{"formula": "amorphous indium gallium oxide with an atomic In:Ga ratio of 1:1", "case": "O atom (bonded to 3 In at 2.13 to 2.16 Å), defect-free quenched configuration #5", "xc": "r2SCAN with semicore states", "remark": "such values missed their lab check; a learned potential made the glass", "¹⁷O C_Q [MHz]": 2.58}
{"formula": "amorphous In-Ga-Zn oxide (In:Ga:Zn = 2:3:1)", "case": "O atom (bonded to 3 Ga at 1.85 to 1.95 Å), defect-free, quenched sample 8", "xc": "LAK on r2SCAN geometries", "remark": "such values missed their lab check; a learned potential made the glass", "¹⁷O C_Q [MHz]": 6.00}
{"formula": "the reaction Ru(tmm)(CO)2* → Ru(CO)2* + tmm* on Al/Ru-terminated RuAl(110)", "case": "tmm: trimethylenemethane", "xc": "optB88-vdW//rev-vdW-DF2", "remark": "this method puts whole depositions too far uphill", "ΔEr (each adsorbed species calculated separately) [eV]": -0.01}
{"formula": "bare (111)-oriented gold surface", "case": "ordered monolayer of the sulfonic acid C4H10O3S (R-SO3H → RSO3* + ½ H2, R = butyl), coverage 3.92 molecules nm⁻², 2 per surface cell", "xc": "rev-vdW-DF2", "remark": "without the herringbone reconstruction", "n(gauche) for the tail bonds [per cell]": 0, "mean number of surface anchoring bonds [per molecule]": 2, "mean molecule–substrate oxygen–gold bond distance [Å]": 2.33}
{"formula": "bare NiO(100)", "case": "ligand transfer O* + SOCl2 → O-SOCl* + Cl*, which hands Cl to a top Ni atom (originally bonded to 5 O), 1.38 nm² cell", "xc": "r2SCAN+rVV10", "remark": "a surface atom is also pulled from its site; the saddle covers only a later part of the step; the saddle may be that of another motion", "ZPE correction to the activation energy from the adsorbed state [eV]": 0.00}
{"formula": "rutile SnO2", "sg": "P42/mnm", "case": "N on O's site, net spin 0 μB at charge +5 and 1 μB at charge +4", "xc": "r2SCAN meta-GGA", "remark": "it has rearranged away from the named sites; the same atoms are lower as another defect; an unsure charge correction; one charge would lose its carrier to a band; from an extrapolated curve; such values missed their lab check", "E_rel (q = +5, from the q = +4 geometry) [eV]": 1.22, "electron–phonon coupling strength (Huang–Rhys factor) in charge state +5, from the geometry of charge state +4": 45}
{"formula": "amorphous gallium zinc oxide with an atomic Ga:Zn ratio of 1:1", "case": "Zn atom (bonded to 4 O; 3.40 Å from the defect) at an O vacancy (charge 0; the missing O was bonded to 2 Ga and 1 Zn; nearest metals Zn at 1.4 Å, Ga at 1.7 Å, Ga at 3.0 Å, Ga at 3.1 Å and Ga at 3.4 Å)", "xc": "r2SCAN meta-GGA", "remark": "such values missed their lab check; a learned potential made the glass", "⁶⁷Zn quadrupolar coupling constant C_Q [MHz]": -19.9, "ηQ": 0.52}
{"formula": "one scandium atom incorporated on the titanium sublattice of C54-type TiSi2 at 4.7 Å below the silicon-terminated (111) face", "case": "axes chosen so that a < b < c", "xc": "r2SCAN+rVV10 on rescaled rev-vdW-DF2 geometries", "remark": "the same calculation in rev-vdW-DF2 missed its lab check on pure metals; the clean surface is partly reconstructed", "energy to replace one titanium atom with scandium using the elemental solids as reservoirs [eV]": 0.78}
{"formula": "HfO2", "sg": "Pca2_1", "case": "Sc–H complex (Sc_Hf–H_i), most stable geometry for each charge state", "xc": "HSE06 hybrid DFT", "remark": "not checked against measurements", "relaxation volume of the defect with charge -2, electron chemical potential at the VBM [Å³]": 4.4, "relaxation volume in charge state -2 with the Fermi level at the conduction band minimum [Å³]": 1.6, "dE_f/dε_∥ ((001) biaxial strain, tension positive, charge state -2, EF = E_VBM) [meV/%]": -29, "slope of defect formation energy vs. tensile strain, uniaxial stress along [100], charge -2, Fermi level at the valence band edge [meV/%]": 51}
{"formula": "reaction Ni(CH2CHCH2)Cp(g) + 3 SiH4(g) → NiSi2(s) + CpH(g) + SiH3CH2CHCH2(g) + 4 H2(g)", "xc": "CCSD(T) with measured sublimation enthalpies and rev-vdW-DF2's formation energy of the solid", "ΔH(298 K) of reaction [eV]": -1.95}
{"formula": "monoclinic Ga2O3", "case": "C–Ge complex (C_O–Ge_Ga), charge 0, spin 1/2, on the Ga site with 4 O at a mean 1.84 Å and the O site with 3 Ga at a mean 1.87 Å, about C1 symmetry, nucleus: O with 1 Ge at 1.79 Å and 2 Ga at 1.98 to 2.03 Å, 2.97 Å from the atom with the most spin", "xc": "r2SCAN on HSE06 geometries", "remark": "in a test radical the isotropic part was over 25% off the all-electron value", "¹⁷O isotropic hyperfine coupling constant [MHz]": -8.49, "¹⁷O anisotropic HFCC A_aniso (A∥ = A_iso + 2A_aniso) [MHz]": -3.50}
{"formula": "electron-impact ionization of the gaseous pyridine adduct of WOCl4 with loss of neutral pyridine, giving WOCl4⁺ and 2 electrons", "case": "py: pyridine", "xc": "B2GP-PLYP-D3(BJ)//ωB97X-D3(BJ)", "remark": "not checked against measurements", "0 K thermochemical limit for the reaction [eV]": 11.49}